Computed values

trigonal Nd2O2Se(0001)/trigonal Pr2O3(0001) | r²SCAN+rVV10 with HSE06 band edges (remark: 4f levels left out) | valence band offset ΔEv (positive if lower in Pr2O3): 1.83 eV | conduction band offset ΔEc (positive if lower in Pr2O3): -0.382 eV
cubic LiCl(100)/rhombohedral LiRhO2(0001) | r²SCAN+rVV10 with HSE06 band edges | valence band offset ΔEv (positive if lower in LiRhO2): -2.25 eV | conduction band offset ΔEc (positive if lower in LiRhO2): 2.26 eV
cubic Ge(111)/rhombohedral CrGeTe3(0001) | r²SCAN+rVV10 with HSE06 band edges | valence band offset ΔEv (positive if lower in CrGeTe3): 0.422 eV
F-43m CdS(110) on Fd-3m Gd2Ti2O7(110) | r²SCAN+rVV10 with HSE06 band edges (remark: 4f levels left out) | valence band offset ΔEv (positive if lower in Gd2Ti2O7): 1.07 eV | conduction band offset ΔEc (positive if lower in Gd2Ti2O7): -1.31 eV
orthorhombic YF3(010)/cubic SiGe(110) | r²SCAN+rVV10 with HSE06 band edges | valence band offset ΔEv (positive if lower in SiGe): -6.34 eV | conduction band offset ΔEc (positive if lower in SiGe): 2.97 eV
cubic BaSe(100)/tetragonal MnF2(110) | r²SCAN+rVV10 with HSE06 band edges | valence band offset ΔEv (positive if lower in MnF2): 1.58 eV | conduction band offset ΔEc (positive if lower in MnF2): -0.573 eV
cubic SrCl2(111)/hexagonal BaNiO3(10-10) | r²SCAN+rVV10 with HSE06 band edges | valence band offset ΔEv (positive if lower in BaNiO3): -2.86 eV | conduction band offset ΔEc (positive if lower in BaNiO3): 0.588 eV
C2/c Li3TaO4(001) on P42/ncm AuI(001) | r²SCAN+rVV10 with HSE06 band edges | valence band offset ΔEv (positive if lower in AuI): -2.37 eV | conduction band offset ΔEc (positive if lower in AuI): 1.69 eV
Fm-3m SrF2(111) on R-3m RbDyO2(0001) | r²SCAN+rVV10 with HSE06 band edges (remark: 4f levels left out) | valence band offset ΔEv (positive if lower in RbDyO2): -7.11 eV | conduction band offset ΔEc (positive if lower in RbDyO2): -3.08 eV
chalcopyrite MgGeAs2(110)/mullite-type Bi2Al4O9(100) | r²SCAN+rVV10 with HSE06 band edges | valence band offset ΔEv (positive if lower in Bi2Al4O9): 1.75 eV | conduction band offset ΔEc (positive if lower in Bi2Al4O9): -0.596 eV
rock-salt MgO(100)/tetragonal NaMgAs(001) | r²SCAN+rVV10 with HSE06 band edges | valence band offset ΔEv (positive if lower in NaMgAs): -2.97 eV | conduction band offset ΔEc (positive if lower in NaMgAs): 1.97 eV
hexagonal MoSe2(0001)/monoclinic Al2O3(100) | r²SCAN+rVV10 with HSE06 band edges | valence band offset ΔEv (positive if lower in Al2O3): 2.48 eV | conduction band offset ΔEc (positive if lower in Al2O3): -2.76 eV
orthorhombic CaTiO3(100)/orthorhombic GdAlO3(100), coincidence cell 2 | r²SCAN+rVV10 with HSE06 band edges (remark: 4f levels left out) | valence band offset ΔEv (positive if lower in GdAlO3): -0.195 eV | conduction band offset ΔEc (positive if lower in GdAlO3): -3.10 eV
orthorhombic Tl2BeF4(001)/orthorhombic CsPbBr3(010) | r²SCAN+rVV10 with HSE06 band edges | valence band offset ΔEv (positive if lower in CsPbBr3): -2.27 eV | conduction band offset ΔEc (positive if lower in CsPbBr3): 1.13 eV
fluorite CaF2(111)/orthorhombic BaZnOS(001) | r²SCAN+rVV10 with HSE06 band edges | valence band offset ΔEv (positive if lower in BaZnOS): -5.51 eV | conduction band offset ΔEc (positive if lower in BaZnOS): 0.608 eV
P3121 BeF2(10-10) on Pnma P2O5(100) | r²SCAN+rVV10 with HSE06 band edges | valence band offset ΔEv (positive if lower in P2O5): -1.48 eV | conduction band offset ΔEc (positive if lower in P2O5): 1.98 eV